First-principles data

orthorhombic ScW3OsB5 (space group #63) was studied in r2SCAN meta-GGA, where its shear modulus μ equals 177 GPa and its modulus of elasticity in tension equals 446 GPa.
Within r2SCAN meta-GGA, Ta3B4 (space group Immm) is found to have a shear modulus μ of 225 GPa and a modulus of elasticity in tension of 542 GPa.
monoclinic Sr2InTaO6 (space group #5) was studied in r2SCAN meta-GGA, where its shear modulus μ equals 66 GPa and its modulus of elasticity in tension equals 173 GPa.
orthorhombic BaF2 was studied in r2SCAN+rVV10, where its shear modulus μ equals 23 GPa and its modulus of elasticity in tension equals 62 GPa. When BaF2 (Fm-3m) is measured, the shear modulus is 25.2 GPa (295 K, Hill average of single-crystal elastic constants) and the Young's modulus is 65 GPa.
orthorhombic VB (space group #62) (treated as non-magnetic) was studied in r2SCAN meta-GGA, where its shear modulus μ equals 251 GPa and its modulus of elasticity in tension equals 582 GPa.
Within r2SCAN+rVV10, rock-salt PbSe (space group Fm-3m) is found to have a shear modulus μ of 31 GPa and a modulus of elasticity in tension of 77 GPa. In the lab, it shows a shear modulus of 25.3 GPa (300 K, ultrasonic pulse-echo) and a Young's modulus of 64.8 GPa.
Within r2SCAN meta-GGA, Y3Au2HgIn3 (space group P-62m) is found to have a shear modulus μ of 42 GPa and a modulus of elasticity in tension of 109 GPa.
orthorhombic Cs2Pt3S4 (space group #69) was studied in r2SCAN+rVV10, where its shear modulus μ equals 13 GPa and its modulus of elasticity in tension equals 34 GPa.